Simulation summary

L12 GaPt3 by LAK => density of states within about 0.2 eV of the Fermi level 0.694 states/eV per atom, mean Fermi velocity 3.559 10⁵ m/s
CNbW [P3m1, trigonal] by DFT (PBEsol) => density of states within about 0.2 eV of the Fermi level 0.357 states/eV per atom, mean Fermi velocity 6.349 10⁵ m/s
AsIn2Sb [P4mm, tetragonal] by PBE+D3(BJ) (remark: doubtful) => density of states within about 0.2 eV of the Fermi level 0.211 states/eV per atom
WS2, sheet, +1.5% uniaxial strain along a shortest lattice vector by DFT-LDA => density of states within about 0.2 eV of the Fermi level 0.276 states/eV per atom
CaAg [Cmcm] by DFT (PBE) => density of states within about 0.2 eV of the Fermi level 0.588 states/eV per atom, mean Fermi velocity 5.566 10⁵ m/s
Mn6N2PdRu [P4/mmm, tetragonal], +1.5% (001) biaxial strain, out-of-plane dimension fixed by DFT (PBEsol) (remark: doubtful) => density of states within about 0.2 eV of the Fermi level 0.798 states/eV per atom, spin polarisation near the Fermi level 13.69 %, largest spin moment on one atom 3.290 μB
AlAs2In2N [P3m1, trigonal], external pressure of 4.5 GPa by optB88-vdW => density of states within about 0.2 eV of the Fermi level 0.147 states/eV per atom
AgAl5Cu4 [C2/m, monoclinic] by LAK => density of states within about 0.2 eV of the Fermi level 0.196 states/eV per atom